Task: estimate the DD-PBE0 on HSE06 geometries result for vanadium (V, which isn't a vacancy) on Ti's site in rutile TiO2 [P42/mnm] (charge -1, spin 1, about D2h symmetry).
Answer: net spin on all the O atoms 0.08 electrons, net spin on all the Ti atoms 0.17 electrons and net spin on all the V atoms 1.75 electrons

Q: What does DD-PBE0 on HSE06 geometries give for Os on Zn's site in wurtzite ZnO [P63mc] (charge +1, spin 3/2, about Cs symmetry) (remark: the ground state is unsure)?
A: The net spin on all the O atoms is 0.69 electrons, the net spin on all the Os atoms is 2.19 electrons and the net spin on all the Zn atoms is 0.12 electrons.

Q: What does r2SCAN on HSE06 geometries give for the Tc$_{Sn}$ defect in rutile stannic oxide (charge +2, spin 1/2, about D2h symmetry)?
A: The net spin on all the O atoms is 0.12 electrons, the net spin on all the Sn atoms is 0.06 electrons and the net spin on all the Tc atoms is 0.82 electrons.

Q: What does r2SCAN on HSE06 geometries give for a Te$_{Si}$-O$_{i}$ pair in diamond cubic elemental silicon [Fd$\bar{3}$m, #227] (+1 charge state, S = 1/2, symmetry close to Cs) (remark: probably depends on the cell's size)?
A: The net spin on all the O atoms is 0.01 electrons, the net spin on all the Si atoms is 0.98 electrons and the net spin on all the Te atoms is 0.01 electrons.